DFT results

[LDA] polar orthorhombic (Pca21) Hf0.5Zr0.5O2 with Si on 6.25% of the cation sites, (001) film at -2% biaxial strain, one quasi-random Hf15Zr15Si2O64 cell, uniform polarization reversal with the polar and spacer layers swapping roles (remark: the same calculation in r2SCAN+rVV10 missed its lab check; real films switch at far lower fields): intrinsic coercive field for forward switching, from the steepest slope of the energy path = 9.0 MV/cm, backward intrinsic coercive field (maximum-slope estimate from the switching path) = 9.0 MV/cm
[r²SCAN] Mg and Sn co-doped wurtzite AlN (4.17% and 4.17% of cation sites, respectively), cell relaxed to zero stress, single Al₄₄Mg₂Sn₂N₄₈ SQS, all units switched together via the layered hexagonal phase (remark: the same calculation in r2SCAN+rVV10 missed its lab check; real films switch at far lower fields): intrinsic coercive field for forward switching, from the steepest slope of the energy path = 30.9 MV/cm, backward intrinsic coercive field (maximum-slope estimate from the switching path) = 30.8 MV/cm
[GGA-PBEsol] polar orthorhombic (Pca21) ZrO2 with Sc on 6.25% of the cation sites and compensating vacancies on 1.56% of the O sites, (111) film at +1% biaxial strain, one quasi-random Zr30Sc2O63 cell, uniform polarization reversal with the polar and spacer layers swapping roles (remark: the same calculation in r2SCAN+rVV10 missed its lab check; real films switch at far lower fields): intrinsic coercive field for forward switching, from the steepest slope of the energy path = 7.5 MV/cm, backward intrinsic coercive field (maximum-slope estimate from the switching path) = 6.3 MV/cm
[LDA] polar o-ZrO₂ with 6.25% of the cations replaced by Mn and 3.12% of the O sites left vacant as compensation, cell relaxed to zero stress, single Zr₃₀Mn₂O₆₂ SQS, all units switched together through Pbcm, oxygen penetrating the cation planes (remark: the same calculation in r2SCAN+rVV10 missed its lab check; real films switch at far lower fields): intrinsic coercive field for forward switching, from the steepest slope of the energy path = 14.0 MV/cm, backward intrinsic coercive field (maximum-slope estimate from the switching path) = 14.0 MV/cm
[LDA] Ga-doped wurtzite Al₀.₇₅Sc₀.₂₅N with Ga on 8.33% of cation sites, uniform switching path through layered-hexagonal, (0001) film, ε_biax = +1%, one quasirandom Al₃₂Sc₁₂Ga₄N₄₈ cell (remark: the same calculation in r2SCAN+rVV10 missed its lab check; real films switch at far lower fields): intrinsic coercive field for forward switching, from the steepest slope of the energy path = 20.9 MV/cm, backward intrinsic coercive field (maximum-slope estimate from the switching path) = 20.3 MV/cm
[LDA] polar o-ZrO₂ with 3.12% of the cations replaced by Ca and 1.56% of the O sites left vacant as compensation, uniform switching through the tetragonal structure, (111) film, ε_biax = -1%, one quasirandom Zr₃₁CaO₆₃ cell (remark: the same calculation in r2SCAN+rVV10 missed its lab check; real films switch at far lower fields): intrinsic coercive field for forward switching, from the steepest slope of the energy path = 8.1 MV/cm, backward intrinsic coercive field (maximum-slope estimate from the switching path) = 7.7 MV/cm
[GGA-PBEsol] polar orthorhombic (Pca21) Hf0.5Zr0.5O2 with Ce on 3.12% of the cation sites, stress-free, one quasi-random Zr16Hf15CeO64 cell, uniform polarization reversal with oxygen crossing the cation planes, through Pbcm (remark: the same calculation in r2SCAN+rVV10 missed its lab check; real films switch at far lower fields): intrinsic coercive field for forward switching, from the steepest slope of the energy path = 15.7 MV/cm, backward intrinsic coercive field (maximum-slope estimate from the switching path) = 15.7 MV/cm
[LDA] Ca and Si co-doped wurtzite AlN (8.33% and 8.33% of cation sites, respectively), uniform switching path through layered-hexagonal, (0001) film, ε_biax = +2%, one quasirandom Al₄₀Ca₄Si₄N₄₈ cell (remark: the same calculation in r2SCAN+rVV10 missed its lab check; real films switch at far lower fields): intrinsic coercive field for forward switching, from the steepest slope of the energy path = 29.1 MV/cm, backward intrinsic coercive field (maximum-slope estimate from the switching path) = 29.3 MV/cm
[LDA] wurtzite Al0.75Sc0.25N with Y on 12.5% of the cation sites, stress-free, one quasi-random Al30Sc12Y6N48 cell, uniform polarization reversal through the layered hexagonal structure (remark: the same calculation in r2SCAN+rVV10 missed its lab check; real films switch at far lower fields): intrinsic coercive field for forward switching, from the steepest slope of the energy path = 10.9 MV/cm, backward intrinsic coercive field (maximum-slope estimate from the switching path) = 11.0 MV/cm
[LDA] polar Pca2₁ phase of Hf₀.₅Zr₀.₅O₂ with 6.25 cat.% Ce, uniform switching through the tetragonal structure, (111) film, ε_biax = +2%, one quasirandom Hf₁₅Zr₁₅Ce₂O₆₄ cell (remark: the same calculation in r2SCAN+rVV10 missed its lab check; the tetragonal structure is distorted; real films switch at far lower fields): intrinsic coercive field for forward switching, from the steepest slope of the energy path = 10.0 MV/cm, backward intrinsic coercive field (maximum-slope estimate from the switching path) = 9.1 MV/cm
[r2SCAN+rVV10] polar orthorhombic (Pca21) ZrO2 with La on 12.5% of the cation sites, Ge on 6.25% of the cation sites and compensating vacancies on 3.12% of the O sites, stress-free, one quasi-random Zr26La4Ge2O62 cell, uniform polarization reversal with oxygen crossing the cation planes, through Pbcm (remark: this method missed its lab check; the polar phase is strongly distorted; a more distorted form of the stress-free polar phase is lower; includes an atom's hop to another site; real films switch at far lower fields): intrinsic coercive field for forward switching, from the steepest slope of the energy path = 19.4 MV/cm, backward intrinsic coercive field (maximum-slope estimate from the switching path) = 31.1 MV/cm
[GGA-PBEsol] Ga-doped wurtzite Al₀.₇₅Sc₀.₂₅N with Ga on 16.7% of cation sites, uniform switching path through layered-hexagonal, (0001) film, ε_biax = -2%, one quasirandom Al₂₈Sc₁₂Ga₈N₄₈ cell (remark: the same calculation in r2SCAN+rVV10 missed its lab check; real films switch at far lower fields): intrinsic coercive field for forward switching, from the steepest slope of the energy path = 34.4 MV/cm, backward intrinsic coercive field (maximum-slope estimate from the switching path) = 34.4 MV/cm
[LDA] polar orthorhombic (Pca21) Hf₀.₅Zr₀.₅O₂ with Lu on 12.5% of the cation sites and Nb on 12.5% of the cation sites, cell relaxed to zero stress, single Hf₁₂Zr₁₂Lu₄Nb₄O₆₄ SQS, all units switched together through Pbcm, oxygen penetrating the cation planes (remark: the same calculation in r2SCAN+rVV10 missed its lab check; real films switch at far lower fields): intrinsic coercive field for forward switching, from the steepest slope of the energy path = 16.5 MV/cm, backward intrinsic coercive field (maximum-slope estimate from the switching path) = 17.2 MV/cm
[r²SCAN] Sc-doped wurtzite GaN with Sc on 41.7% of cation sites, uniform switching path through layered-hexagonal, (0001) film, ε_biax = 0%, one quasirandom Ga₂₈Sc₂₀N₄₈ cell (remark: the same calculation in r2SCAN+rVV10 missed its lab check; real films switch at far lower fields): intrinsic coercive field for forward switching, from the steepest slope of the energy path = 21.6 MV/cm, backward intrinsic coercive field (maximum-slope estimate from the switching path) = 21.5 MV/cm
[r²SCAN] polar orthorhombic (Pca21) HfO2 with Ba on 3.12% of the cation sites and compensating vacancies on 1.56% of the O sites, (111) film at -3% biaxial strain, one quasi-random Hf31BaO63 cell, uniform polarization reversal with oxygen crossing the cation planes, through Pbcm (remark: the same calculation in r2SCAN+rVV10 missed its lab check; real films switch at far lower fields): intrinsic coercive field for forward switching, from the steepest slope of the energy path = 17.6 MV/cm, backward intrinsic coercive field (maximum-slope estimate from the switching path) = 20.6 MV/cm
[GGA-PBEsol] polar o-ZrO₂ with 6.25% of the cations replaced by Sc and 1.56% of the O sites left vacant as compensation, stress-free, one SQS (Zr₃₀Sc₂O₆₃), homogeneous switching, polar layers become spacers and spacers become polar (remark: the same calculation in r2SCAN+rVV10 missed its lab check; real films switch at far lower fields): intrinsic coercive field for forward switching, from the steepest slope of the energy path = 8.5 MV/cm, backward intrinsic coercive field (maximum-slope estimate from the switching path) = 7.1 MV/cm
[GGA-PBEsol] AlN (wurtzite, P6_3mc), +3% biaxially strained (0001) film, concerted polarization flip through the flat-layered hexagonal structure (remark: the same calculation in r2SCAN+rVV10 missed its lab check; real films switch at far lower fields): intrinsic coercive field for forward switching, from the steepest slope of the energy path = 21.5 MV/cm, backward intrinsic coercive field (maximum-slope estimate from the switching path) = 21.6 MV/cm
[r2SCAN+rVV10] B-doped wurtzite AlN with B on 8.33% of cation sites, filling adjacent (0001) planes one after another, unstressed, Al₄₄B₄N₄₈ simulation cell, collective (uniform) polarization switching through a layered hexagonal intermediate structure (remark: this method missed its lab check; real films switch at far lower fields): intrinsic coercive field for forward switching, from the steepest slope of the energy path = 34.6 MV/cm, backward intrinsic coercive field (maximum-slope estimate from the switching path) = 34.6 MV/cm
[GGA-PBEsol] polar o-Hf₀.₅Zr₀.₅O₂ with 6.25% of the cations replaced by Fe and 1.56% of the O sites left vacant as compensation, stress-free, single Hf₁₅Zr₁₅Fe₂O₆₃ special quasirandom structure, collective polarization reversal through the nonpolar tetragonal intermediate (remark: the same calculation in r2SCAN+rVV10 missed its lab check; the tetragonal structure is distorted; real films switch at far lower fields): intrinsic coercive field for forward switching, from the steepest slope of the energy path = 11.5 MV/cm, backward intrinsic coercive field (maximum-slope estimate from the switching path) = 10.6 MV/cm
[r²SCAN] polar orthorhombic (Pca21) ZrO2 with In on 6.25% of the cation sites and Ta on 6.25% of the cation sites, stress-free, one quasi-random Zr28In2Ta2O64 cell, uniform polarization reversal with the polar and spacer layers swapping roles (remark: the same calculation in r2SCAN+rVV10 missed its lab check; another path to the same state is lower; real films switch at far lower fields): intrinsic coercive field for forward switching, from the steepest slope of the energy path = 10.6 MV/cm, backward intrinsic coercive field (maximum-slope estimate from the switching path) = 10.5 MV/cm
[r2SCAN+rVV10] polar orthorhombic (Pca21) ZrO₂ with In on 6.25% of the cation sites and Nb on 6.25% of the cation sites, stress-free, single Zr₂₈In₂Nb₂O₆₄ special quasirandom structure, collective polarization reversal through the nonpolar tetragonal intermediate (remark: this method missed its lab check; real films switch at far lower fields): intrinsic coercive field for forward switching, from the steepest slope of the energy path = 9.4 MV/cm, backward intrinsic coercive field (maximum-slope estimate from the switching path) = 9.9 MV/cm
[LDA] w-Al₀.₇₅Sc₀.₂₅N with 12.5% Ge and 4.17% compensating vacancies on the cation sublattice, cell relaxed to zero stress, single Al₂₈Sc₁₂Ge₆N₄₈ SQS, all units switched together via the layered hexagonal phase (remark: the same calculation in r2SCAN+rVV10 missed its lab check; real films switch at far lower fields): intrinsic coercive field for forward switching, from the steepest slope of the energy path = 15.2 MV/cm, backward intrinsic coercive field (maximum-slope estimate from the switching path) = 16.0 MV/cm
[r2SCAN+rVV10] O-deficient orthorhombic Pca2_1 Hf₀.₇₅Zr₀.₂₅O₂ with uncompensated vacancies on 1.56% of the O sites, stress-free, one SQS (Hf₂₄Zr₈O₆₃), homogeneous switching, polar layers become spacers and spacers become polar (remark: this method missed its lab check; another path to the same state is lower; real films switch at far lower fields): intrinsic coercive field for forward switching, from the steepest slope of the energy path = 17.5 MV/cm, backward intrinsic coercive field (maximum-slope estimate from the switching path) = 16.6 MV/cm
[GGA-PBEsol] polar orthorhombic (Pca21) HfO2 with La on 6.25% of the cation sites and W on 3.12% of the cation sites, stress-free, one quasi-random Hf29La2WO64 cell, uniform polarization reversal with oxygen crossing the cation planes, through Pbcm (remark: the same calculation in r2SCAN+rVV10 missed its lab check; real films switch at far lower fields): intrinsic coercive field for forward switching, from the steepest slope of the energy path = 18.1 MV/cm, backward intrinsic coercive field (maximum-slope estimate from the switching path) = 18.1 MV/cm
[GGA-PBEsol] Y-doped wurtzite GaN with Y on 33.3% of cation sites, uniform switching path through layered-hexagonal, (0001) film, ε_biax = +3%, one quasirandom Ga₃₂Y₁₆N₄₈ cell (remark: the same calculation in r2SCAN+rVV10 missed its lab check; real films switch at far lower fields): intrinsic coercive field for forward switching, from the steepest slope of the energy path = 19.1 MV/cm, backward intrinsic coercive field (maximum-slope estimate from the switching path) = 19.2 MV/cm
[LDA] polar o-Hf₀.₅Zr₀.₅O₂ with 6.25% of the cations replaced by Y and 1.56% of the O sites left vacant as compensation, (111) film, -3% biaxial strain, Hf₁₅Zr₁₅Y₂O₆₃ SQS cell, homogeneous polarization switching with polar and spacer layers interchanged (remark: the same calculation in r2SCAN+rVV10 missed its lab check; real films switch at far lower fields): intrinsic coercive field for forward switching, from the steepest slope of the energy path = 10.2 MV/cm, backward intrinsic coercive field (maximum-slope estimate from the switching path) = 7.1 MV/cm
[r2SCAN+rVV10] polar orthorhombic (Pca21) HfO2 with Al on 3.12% of the cation sites and Nb on 3.12% of the cation sites, stress-free, one quasi-random Hf30AlNbO64 cell, uniform polarization reversal with the polar and spacer layers swapping roles (remark: this method missed its lab check; real films switch at far lower fields): intrinsic coercive field for forward switching, from the steepest slope of the energy path = 12.8 MV/cm, backward intrinsic coercive field (maximum-slope estimate from the switching path) = 12.7 MV/cm
[GGA-PBEsol] wurtzite ZnO with uncompensated vacancies on 4.17% of the O sites, stress-free, Zn48O46 cell, uniform polarization reversal through the layered hexagonal structure (remark: the same calculation in r2SCAN+rVV10 missed its lab check; real films switch at far lower fields): intrinsic coercive field for forward switching, from the steepest slope of the energy path = 20.1 MV/cm, backward intrinsic coercive field (maximum-slope estimate from the switching path) = 20.3 MV/cm
[GGA-PBEsol] Ca and Ta co-doped wurtzite GaN (33.3% and 16.7% of cation sites, respectively), cell relaxed to zero stress, single Ga₂₄Ca₁₆Ta₈N₄₈ SQS, all units switched together via the layered hexagonal phase (remark: the same calculation in r2SCAN+rVV10 missed its lab check; real films switch at far lower fields): intrinsic coercive field for forward switching, from the steepest slope of the energy path = 12.2 MV/cm, backward intrinsic coercive field (maximum-slope estimate from the switching path) = 14.3 MV/cm
[GGA-PBEsol] polar orthorhombic (Pca21) HfO₂ with La on 3.12% of the cation sites and Ta on 3.12% of the cation sites, stress-free, single Hf₃₀LaTaO₆₄ special quasirandom structure, collective polarization reversal through the nonpolar tetragonal intermediate (remark: the same calculation in r2SCAN+rVV10 missed its lab check; real films switch at far lower fields): intrinsic coercive field for forward switching, from the steepest slope of the energy path = 17.2 MV/cm, backward intrinsic coercive field (maximum-slope estimate from the switching path) = 16.8 MV/cm
[LDA] polar orthorhombic (Pca21) ZrO2 with Ti on 6.25% of the cation sites, (111) film at -3% biaxial strain, one quasi-random Zr30Ti2O64 cell, uniform polarization reversal through the tetragonal structure (remark: the same calculation in r2SCAN+rVV10 missed its lab check; real films switch at far lower fields): intrinsic coercive field for forward switching, from the steepest slope of the energy path = 8.0 MV/cm, backward intrinsic coercive field (maximum-slope estimate from the switching path) = 11.1 MV/cm
[GGA-PBEsol] Be-doped wurtzite ZnO with Be on 50% of cation sites, cell relaxed to zero stress, single Zn₂₄Be₂₄O₄₈ SQS, all units switched together via the layered hexagonal phase (remark: the same calculation in r2SCAN+rVV10 missed its lab check; real films switch at far lower fields): intrinsic coercive field for forward switching, from the steepest slope of the energy path = 31.5 MV/cm, backward intrinsic coercive field (maximum-slope estimate from the switching path) = 31.4 MV/cm